[DFT-r2SCAN] monoclinic Be2B2O5 (space group C2, No. 5): density = 3.20 g/cm³, energy above competing phases = 91 meV/atom, cohesive energy = 6.43 eV/atom
[DFT-r2SCAN] NbO2F (space group Cc): density = 4.03 g/cm³, energy above competing phases = 37 meV/atom, cohesive energy = 6.31 eV/atom [measured: NbO2F (Pm-3m): density = 4 g/cm³]
[DFT-PBEsol] tetragonal Be36V3Ta8Mg2C30 (space group P4/mmm, No. 123): density = 6.14 g/cm³, energy above competing phases = 44 meV/atom, states at Fermi level = 0.12 per eV per atom
[r2SCAN+U+rVV10] HoCoFeCl7 (space group P-1): density = 3.44 g/cm³, energy above competing phases = 77 meV/atom
[DFT-r2SCAN] monoclinic KCN (space group C2, No. 5): density = 1.97 g/cm³, energy above competing phases = 134 meV/atom, cohesive energy = 4.78 eV/atom [measured: KCN (Fm-3m): density = 1.553 g/cm³]
[r2SCAN+rVV10] Y3AlSb4 (space group P2/m): density = 5.55 g/cm³, energy above competing phases = 95 meV/atom, cohesive energy = 4.51 eV/atom, states at Fermi level = 0.11 per eV per atom
[DFT-r2SCAN] trigonal PdCo2 (space group P-3m1, No. 164): density = 10.08 g/cm³, energy above competing phases = 107 meV/atom, cohesive energy = 4.42 eV/atom, states at Fermi level = 0.79 per eV per atom
[r2SCAN+rVV10] rhombohedral Ni3Si2Te2 (space group R-3m, No. 166), without spin polarization: density = 7.22 g/cm³, cohesive energy = 4.39 eV/atom, states at Fermi level = 0.504 per eV per atom
[vdW-DF-cx] orthorhombic PtGeS3 (space group Pnma, No. 62): density = 6.35 g/cm³, energy above competing phases = 100 meV/atom
[r2SCAN+rVV10] LiCaAlF6 (space group P-31c): density = 3.04 g/cm³, energy above competing phases = -16 meV/atom, cohesive energy = 5.33 eV/atom [measured: density = 2.99 g/cm³ (trigonal, 300 K)]
[DFT-r2SCAN] tetragonal VScGe (space group I4/mmm, No. 139): density = 5.26 g/cm³, energy above competing phases = -20 meV/atom, cohesive energy = 4.90 eV/atom, states at Fermi level = 0.46 per eV per atom
[DFT-r2SCAN] ZrB6 (space group R-3m), no spin: density = 4.35 g/cm³, cohesive energy = 6.48 eV/atom, states at Fermi level = 0.144 per eV per atom
[r2SCAN+rVV10] monoclinic HfBiYO5 (space group P21/c, No. 14): density = 8.41 g/cm³, energy above competing phases = 58 meV/atom, cohesive energy = 6.54 eV/atom
[DFT-r2SCAN] monoclinic GaAgS2 (space group P21/c, No. 14): density = 4.71 g/cm³, energy above competing phases = 63 meV/atom, cohesive energy = 3.48 eV/atom [measured: GaAgS2 (chalcopyrite, I-42d): density = 4.7 g/cm³ (298 K)]
[r2SCAN+rVV10] monoclinic ZrZnLa2O6 (space group P21/c, No. 14): density = 6.62 g/cm³, cohesive energy = 6.69 eV/atom
[DFT-r2SCAN] K4MnGa3O8(OH)4 (space group P1): density = 3.07 g/cm³, energy above competing phases = 38 meV/atom, cohesive energy = 4.11 eV/atom
[r2SCAN+rVV10] monoclinic Ir3Bi4O12 (space group P21/c, No. 14), without spin polarization: density = 10.35 g/cm³, cohesive energy = 4.68 eV/atom, states at Fermi level = 0.247 per eV per atom
[r2SCAN+rVV10] WZn3As4 (space group P-43m): density = 6.13 g/cm³, energy above competing phases = 100 meV/atom, cohesive energy = 3.29 eV/atom
[r2SCAN+rVV10] triclinic Au2GeMoO6 (space group P-1, No. 2): density = 7.78 g/cm³, energy above competing phases = 92 meV/atom, cohesive energy = 4.82 eV/atom
[r2SCAN+rVV10] trigonal Bi3SbTe6 (space group P-3m1, No. 164): density = 7.51 g/cm³, energy above competing phases = 66 meV/atom, cohesive energy = 2.71 eV/atom, states at Fermi level = 0.03 per eV per atom
[DFT-r2SCAN] orthorhombic Fe2Ba2O5 (space group Ama2, No. 40): density = 5.78 g/cm³, cohesive energy = 5.39 eV/atom
[DFT-r2SCAN] tetragonal SnPdCoSc (space group P4/nmm, No. 129): density = 8.37 g/cm³, energy above competing phases = 14 meV/atom, cohesive energy = 4.67 eV/atom, states at Fermi level = 0.33 per eV per atom
[r2SCAN+rVV10] trigonal ScAg2SbO5 (space group P3, No. 143): density = 6.49 g/cm³, energy above competing phases = 43 meV/atom, cohesive energy = 4.82 eV/atom
[DFT-r2SCAN] ZrTi2N4 (space group Pnma): density = 5.58 g/cm³, energy above competing phases = 61 meV/atom, cohesive energy = 6.57 eV/atom